r2SCAN predicts that the Y-Zn-Cu compound Y2ZnCu in Fm-3m, cubic (remark: doubtful: it includes the strain energy of another functional's geometry) has a ΔH_mix relative to YZn (Pm-3m) and YCu (Pm-3m) of 10.25 meV per atom.